the gas-phase ion-pair formation e⁻ + ScCl2(OMe) → ScCl(OMe)⁺ + Cl⁻ + e⁻ was studied in PBE0-D3(BJ)//ωB97X-D3(BJ) (remark: not checked against measurements), where its thermodynamic threshold (T = 0 K) equals 8.01 eV.

Within PBE0-D3(BJ)//ωB97X-D3(BJ), the gas-phase dissociative electron attachment e⁻ + MoOClI → MoClI + O⁻ (remark: not checked against measurements) is found to have a thermodynamic threshold (T = 0 K) of 5.03 eV.

the gas-phase ion-pair formation e⁻ + SnMe3(vinyl) → SnMe2(vinyl)⁺ + CH3⁻ + e⁻ was studied in r²SCAN-D4//ωB97X-D3(BJ) (remark: not checked against measurements), where its thermodynamic threshold (T = 0 K) equals 9.14 eV.

Within r²SCAN-D4//ωB97X-D3(BJ), the electron-attachment-induced cleavage of vapor-phase VO(NH2)2 into neutral V(NH2)2 and the atomic oxygen anion (remark: not checked against measurements) is found to have a thermodynamic threshold (T = 0 K) of 5.52 eV.

Within CCSD(T)//ωB97X-D3(BJ), the formation of the MnOCl⁺/O⁻ ion pair (cation rearranged) in electron collisions with free MnO2Cl molecules (remark: not checked against measurements; some of this molecule's thresholds have a large triples correction; a ground state's spin is unsure; spin-contaminated) is found to have a thermodynamic threshold (T = 0 K) of 12.73 eV.

Within r²SCAN-D4//ωB97X-D3(BJ), the gas-phase dissociative ionization e⁻ + ReO(NMe2) → ReO + NMe2⁺ + 2 e⁻ (remark: not checked against measurements; a ground state's spin is unsure; lacks the spin-orbit correction; the ion is taken intact, though it has a lower isomer) is found to have a thermodynamic threshold (T = 0 K) of 12.63 eV.

Within ωB97M-V//ωB97X-D3(BJ), the GaCl(PH3)⁺ + Cl + 2e⁻ channel in electron ionization of gaseous GaCl2(PH3) (remark: not checked against measurements) is found to have a thermodynamic threshold (T = 0 K) of 10.63 eV.

Within ωB97M-V//ωB97X-D3(BJ), the GeH2(GeH3)⁺ + H + 2e⁻ channel in electron ionization of gaseous Ge2H6 (remark: not checked against measurements) is found to have a thermodynamic threshold (T = 0 K) of 10.82 eV.

the gas-phase dissociative electron attachment e⁻ + FeS → Fe⁻ + S was studied in r²SCAN-D4//ωB97X-D3(BJ) (remark: not checked against measurements), where its thermodynamic threshold (T = 0 K) equals 3.44 eV.

Within PBE0-D3(BJ)//ωB97X-D3(BJ), the reaction SnF2(NH2)2(g) + e⁻ → SnF2(NH2)(g) + NH2⁺(g) + 2e⁻ (remark: not checked against measurements) is found to have a thermodynamic threshold (T = 0 K) of 14.02 eV.

Within PBE0-D3(BJ)//ωB97X-D3(BJ), the gas-phase dissociative electron attachment e⁻ + RhCp(CO)(CNMe) → Rh(CO)(CNMe)⁻ + Cp (CNMe: methyl isocyanide) (remark: not checked against measurements) is found to have a thermodynamic threshold (T = 0 K) of 2.09 eV.

the SiClBrI⁺ + F + 2e⁻ channel in electron ionization of gaseous SiFClBrI was studied in B2GP-PLYP-D3(BJ)//ωB97X-D3(BJ) (remark: not checked against measurements), where its thermodynamic threshold (T = 0 K) equals 13.78 eV.

Within ωB97M-V//ωB97X-D3(BJ), the gas-phase dissociative ionization e⁻ + InMe2(NSi2H6) → InMe(NSi2H6)⁺ + CH3 + 2 e⁻ (remark: not checked against measurements) is found to have a thermodynamic threshold (T = 0 K) of 9.07 eV.

Within CCSD(T)//ωB97X-D3(BJ), the gas-phase ion-pair formation e⁻ + ZnHEt → ZnH⁻ + C2H5⁺ + e⁻ (remark: not checked against measurements) is found to have a thermodynamic threshold (T = 0 K) of 10.24 eV.

Within ωB97M-V//ωB97X-D3(BJ), the gas-phase ion-pair formation e⁻ + GaBr3(PMe3) → GaBr3⁻ + PMe3⁺ + e⁻ (remark: not checked against measurements) is found to have a thermodynamic threshold (T = 0 K) of 7.26 eV.

dissociative electron attachment to gas-phase MoOCl(OH) yielding MoCl(OH)⁻ + O was studied in B2GP-PLYP-D3(BJ)//ωB97X-D3(BJ) (remark: not checked against measurements), where its thermodynamic threshold (T = 0 K) equals 5.45 eV.

the gas-phase ion-pair formation e⁻ + Ti(iPr)(OMe)3 → Ti(OMe)3⁺ + iPr⁻ + e⁻ was studied in r²SCAN-D4//ωB97X-D3(BJ) (remark: not checked against measurements), where its thermodynamic threshold (T = 0 K) equals 8.92 eV.

Within ωB97M-V//ωB97X-D3(BJ), the NH2⁺ + W + 2e⁻ fragmentation channel of gas-phase W(NH2) under electron ionization (remark: not checked against measurements; includes a large, rough spin-orbit shift; a ground state's spin is unsure) is found to have a thermodynamic threshold (T = 0 K) of 15.08 eV.

the electron-induced dipolar dissociation of gaseous GeCl(OH) into GeCl⁺ and OH⁻ was studied in PBE0-D3(BJ)//ωB97X-D3(BJ) (remark: not checked against measurements), where its thermodynamic threshold (T = 0 K) equals 10.18 eV.

the gas-phase dissociative electron attachment e⁻ + GeH(NMe2) → Ge(NMe2)⁻ + H was studied in r²SCAN-D4//ωB97X-D3(BJ) (remark: not checked against measurements; a ground state's spin is unsure), where its thermodynamic threshold (T = 0 K) equals 2.42 eV.

the gas-phase ion-pair formation e⁻ + Ru(dmbd)(CO)2 → Ru(CO)2⁻ + dmbd⁺ + e⁻ (dmbd: 2,3-dimethylbutadiene) was studied in ωB97M-V//ωB97X-D3(BJ) (remark: not checked against measurements), where its thermodynamic threshold (T = 0 K) equals 9.95 eV.

the gas-phase dissociative electron attachment e⁻ + Hf(OEt) → Hf + OEt⁻ was studied in CCSD(T)//ωB97X-D3(BJ) (remark: not checked against measurements; an atom's spin-orbit lowering may be too small), where its thermodynamic threshold (T = 0 K) equals 3.68 eV.

the gas-phase dissociative ionization e⁻ + AlH(NMe2) → AlH + NMe2⁺ + 2 e⁻ was studied in CCSD(T)//ωB97X-D3(BJ) (remark: not checked against measurements; a ground state's spin is unsure; the ion is taken intact, though it has a lower isomer), where its thermodynamic threshold (T = 0 K) equals 11.45 eV.

dissociative electron attachment to gas-phase GaClI2 yielding GaClI⁻ + I was studied in CCSD(T)//ωB97X-D3(BJ) (remark: not checked against measurements), where its thermodynamic threshold (T = 0 K) equals -0.32 eV.

the gas-phase dissociative electron attachment e⁻ + Ir(cod) → Ir⁻ + cod (cod: 1,5-cyclooctadiene) was studied in B2GP-PLYP-D3(BJ)//ωB97X-D3(BJ) (remark: not checked against measurements), where its thermodynamic threshold (T = 0 K) equals 2.02 eV.

dissociative electron attachment to gas-phase ScCl3(AsH3) producing ScCl3⁻ and AsH3 was studied in PBE0-D3(BJ)//ωB97X-D3(BJ) (remark: not checked against measurements), where its thermodynamic threshold (T = 0 K) equals -1.03 eV.

Within ωB97M-V//ωB97X-D3(BJ), the gas-phase dissociative electron attachment e⁻ + GeMeEt → GeMe⁻ + C2H5 (remark: not checked against measurements) is found to have a thermodynamic threshold (T = 0 K) of 1.84 eV.

Within r²SCAN-D4//ωB97X-D3(BJ), the gas-phase dissociative electron attachment e⁻ + CH2NHMe → NHMe⁻ + CH2 (parent molecule: methylaminomethyl radical) (remark: not checked against measurements) is found to have a thermodynamic threshold (T = 0 K) of 3.73 eV.

Within CCSD(T)//ωB97X-D3(BJ), the gas-phase dissociative electron attachment e⁻ + TaCl2(OEt) → TaCl(OEt)⁻ + Cl (remark: not checked against measurements; a ground state's spin is unsure) is found to have a thermodynamic threshold (T = 0 K) of 3.83 eV.

the electron-attachment-induced cleavage of vapor-phase SiHBr3 into neutral SiHBr2 and the atomic bromine anion was studied in r²SCAN-D4//ωB97X-D3(BJ) (remark: not checked against measurements), where its thermodynamic threshold (T = 0 K) equals 0.46 eV.

Within PBE0-D3(BJ)//ωB97X-D3(BJ), the gas-phase ion-pair formation e⁻ + AlHEt2 → AlHEt⁺ + C2H5⁻ + e⁻ (remark: not checked against measurements) is found to have a thermodynamic threshold (T = 0 K) of 10.05 eV.

Within ωB97M-V//ωB97X-D3(BJ), the gas-phase dissociative ionization e⁻ + tBu-dad → (CH3)3CNCHCHNC(CH2)(CH3)2 + H⁺ + 2 e⁻ (parent molecule: 1,4-di-tert-butyl-1,4-diazabutadiene) is found to have a thermodynamic threshold (T = 0 K) of 17.79 eV.